First-principles data

crystal & symmetry & functional & wavelength (dip in reflectance) [nm] & reflectance (dip in reflectance) [%] \\
\hline
ScMgPd & I4mm & r2SCAN & 400 & 36 \\
Rh2Y7S2 & No. 44 & r2SCAN & 460 & 35 \\
MgAg3Zn2 & P4/mmm & r2SCAN & 540 & 55 \\
Ru3Nb2Zr & No. 65 & r2SCAN & 700 & 52 \\
GaZr2Sb3 & No. 115 & r2SCAN & 690 & 43 \\
Zr3Sc2CaN6 & No. 12 & r2SCAN & 590 & 2 \\
SnIn3Se4 & No. 139 & r2SCAN+rVV10 & 590 & 29 \\
Y2RuRhAl & Imm2 & r2SCAN & 550 & 47 \\